Calculated properties

Ag2 Ba4 Pt1 (space group #12), (110) face, 4.5 Å film
functional: HSE06
remark: doubtful: it includes the strain energy of another functional's geometry
surface energy per unit area: 0.50 J/m²

Ag2 Cd1 S2 Se2 Sn1 (space group #5), neutral S-on-Sn antisite defect (SSn), 32-atom cell, from the pure elements
functional: rev-vdW-DF2
remark: doubtful: it includes the strain energy of another functional's geometry
ΔEf: 2.59 eV

Co6 Hf1 Si6 Zr2 (space group #69)
functional: r2SCAN
V/N: 13.2 Å³/atom

Ga1 In3 S1 Se3 (space group #6), freestanding sheet, 2 layers
functional: HSE06+D3(BJ)
remark: doubtful
VBM depth below vacuum: 6.04 eV